DFT results

Within r²SCAN, tetragonal W5Si3 (I4/mcm, no. 140) (W5Si3 prototype, fully relaxed shear in the (110)[1-11] slip system) is found to have a bond distance r_W–Si (bond with the largest elongation, shear strain 0%) of 2.583 angstrom, a bond distance r_W–Si (bond with the largest elongation, shear strain 1.4%) of 2.598 angstrom, a bond distance r_W–Si (bond with the largest elongation, shear strain 3.5%) of 2.621 angstrom, a bond distance r_W–Si (bond with the largest elongation, shear strain 7%) of 2.669 angstrom, a bond distance r_W–Si (bond with the largest elongation, shear strain 10.5%) of 2.731 angstrom and a bond distance r_W–Si (bond with the largest elongation, shear strain 14%) of 2.809 angstrom.